transition-state theory on rev-vdW-DF2//r²SCAN+rVV10 run on TiN(100) (clean surface), reaction RuCpEt(CO)2 → Ru(C5H5)Et(CO)* + CO* (RuCpEt(CO)2 = dicarbonyl(cyclopentadienyl)(ethyl)ruthenium) at a full inhibitor layer of aniline (bound by aniline → C6H6N* + ½ H2; 4.5 per nm²), less one molecule per cell,, 1.78 nm² supercell, gas pressure 10 Pa (remark: not checked against measurements; from a constrained structure, not a true saddle; the product can fall back, so it assumes a further step that takes 1 s; with estimated vibrations) finished: log10 of the net rate per site in s⁻¹, ignoring competing reactions (150 °C) = -29.3, log10 of the net rate per site in s⁻¹, ignoring competing reactions (250 °C) = -26.8, log10 of the net rate per site in s⁻¹, ignoring competing reactions (350 °C) = -25.1
rev-vdW-DF2//r²SCAN+rVV10 run on W(110) with a (2×1) overlayer of 0.5 ML O in threefold hollow sites, tetrakis(dimethylamido)hafnium adsorbed on a full inhibitor layer of butanethiol (bound by BuSH → C4H9S* + ½ H2; 5.3 per nm²), 1.70 nm² surface unit cell (remark: not checked against measurements) finished: molecular adsorption energy (negative if bound) = -0.51 eV
transition-state theory on rev-vdW-DF2//r²SCAN+rVV10 run on pristine Cu(111), reaction [C4H9S]* + Ru(PhEt)(Et-chd) → [C4H9S]Ru(PhEt)* + Et-chd (Ru(PhEt)(Et-chd) = (1-ethyl-1,4-cyclohexadiene)(ethylbenzene)ruthenium) at a full inhibitor layer of butanethiol (bound by BuSH → C4H9S* + ½ H2; 6.1 per nm²), 1.48 nm² supercell, gas pressure 10 Pa (remark: not checked against measurements; from a constrained structure, not a true saddle; its electronic state is in doubt; the final products' energy is unknown; with estimated vibrations) finished: log10 of the net rate per site in s⁻¹, ignoring competing reactions (150 °C) = -88.3, log10 of the net rate per site in s⁻¹, ignoring competing reactions (250 °C) = -71.3, log10 of the net rate per site in s⁻¹, ignoring competing reactions (350 °C) = -59.7
r²SCAN+rVV10 run on pristine Ru(0001), inhibitor layer of (dimethylamino)dimethyl(octyl)silane (bound by SiMe2(nOct)(NMe2) → SiC12H28N* + ½ H2), 1.57 nm² surface unit cell, packing density 0.6 molecules/nm² finished: mean length of the C-Ru bonds to the surface = 2.25 Å, mean length of the N-Ru bonds to the surface = 2.29 Å, mean Bader charge of a molecule's largest adsorbed fragment = -0.38 e, change in the cell's dipole moment from the uninhibited surface (positive if its positive end points outward) = 1.07 e Å
optB88-vdW//r²SCAN+rVV10 run on hydroxylated α-cristobalite SiO₂(101) (4.9 single silanols/nm²), reaction O-[C3H9Si]* + HfCl4 → O-HfCl3* + [C3H9Si]Cl at a full inhibitor layer of (dimethylamino)trimethylsilane (bound by SiMe3(NMe2) + H* → SiC3H9* + C2H7N; 2.5 per nm²), less one molecule per cell,, 1.63 nm² surface unit cell (remark: not checked against measurements) finished: transition-state energy (relative to the separated reactants) = 0.90 eV, activation barrier (from the adsorbed state) = 2.10 eV, reaction energy (from the separated reactants to the adsorbed products) = -0.86 eV, reaction energy (from the separated reactants to the separated products) = -0.03 eV
transition-state theory on rev-vdW-DF2//r²SCAN+rVV10 run on amino-functionalized HfO₂(001) (monoclinic phase, μ-NH₂ coverage 3.8/nm², μ-OH coverage 3.8/nm²), reaction N-H* + HfCl4 → N-HfCl3* + HCl at a full inhibitor layer of butanethiol (bound by BuSH + NH2* → C4H9S* + NH3; 3.8 per nm²), less one molecule per cell,, 1.06 nm² supercell, gas pressure 10 Pa (remark: not checked against measurements; an unconfirmed saddle; the slab has a lower form; with estimated vibrations) finished: log10 of the net rate per site in s⁻¹, ignoring competing reactions (150 °C) = -11.9, log10 of the net rate per site in s⁻¹, ignoring competing reactions (250 °C) = -7.1, log10 of the net rate per site in s⁻¹, ignoring competing reactions (350 °C) = -4.1
rev-vdW-DF2//r²SCAN+rVV10 run on hydroxylated rutile SnO2(110), with 4.7 terminal OH and 4.7 bridging OH per nm², MoCl5 adsorbed, 1.29 nm² cell (remark: not checked against measurements; includes a surface proton's move; sensitive to the slab's thickness) finished: molecular adsorption energy (negative if bound) = -1.68 eV
optB88-vdW//r²SCAN+rVV10 run on amorphous Al2O3 with 7.2 OH per nm², carrying the product of O-H* + Ru(C6H6)(chd) → O-Ru(C6H6)(chd·H)*, reaction Ru(C6H6)(chd·H)* + H2 → Ru(chd·H)(H2)* + C6H6 (with the co-reactant's H-H bond parted), 1.11 nm² cell (remark: not checked against measurements; one patch of a glass that a learned potential made; the slab has a lower form) finished: reaction energy (from the separated reactants to the separated products) = 0.77 eV